[r²SCAN + spin-orbit coupling] hexagonal LiB (P6_3/mmc) (remark: not checked against measurements; the lattice has imaginary phonons at 295 K in one or more functionals): specific Sharvin conductance, (0001) plane = 0.759 ×10¹⁵ S/m², specific Sharvin conductance, (10-10) plane = 0.205 ×10¹⁵ S/m², specific Sharvin conductance, (11-20) plane = 0.209 ×10¹⁵ S/m², specific Sharvin conductance, (10-11) plane = 0.573 ×10¹⁵ S/m², ⟨G/A⟩ in the ballistic limit, averaged over all plane normals = 0.427 ×10¹⁵ S/m²
[DFT (PBEsol)] antiperovskite La3AlN (Pm-3m), r2SCAN structure (remark: without dispersion, so weakly bound layers or chains may lie too far apart): specific Sharvin conductance, (001) plane = 0.366 ×10¹⁵ S/m², specific Sharvin conductance, (110) plane = 0.387 ×10¹⁵ S/m², specific Sharvin conductance, (111) plane = 0.400 ×10¹⁵ S/m²
[r²SCAN + spin-orbit coupling] LaI2 (I4/mmm), r2SCAN structure (remark: without dispersion, so weakly bound layers or chains may lie too far apart): specific Sharvin conductance, (001) plane = 0.0336 ×10¹⁵ S/m², specific Sharvin conductance, (100) plane = 0.214 ×10¹⁵ S/m², specific Sharvin conductance, (110) plane = 0.239 ×10¹⁵ S/m², specific Sharvin conductance, (101) plane = 0.207 ×10¹⁵ S/m², specific Sharvin conductance, (111) plane = 0.234 ×10¹⁵ S/m²
[DFT (r2SCAN)] AuCu3-type YSn3 (Pm-3m) (remark: not checked against measurements): specific Sharvin conductance, (001) plane = 0.841 ×10¹⁵ S/m², specific Sharvin conductance, (110) plane = 0.811 ×10¹⁵ S/m², specific Sharvin conductance, (111) plane = 0.805 ×10¹⁵ S/m², ⟨G/A⟩ in the ballistic limit, averaged over all plane normals = 0.824 ×10¹⁵ S/m²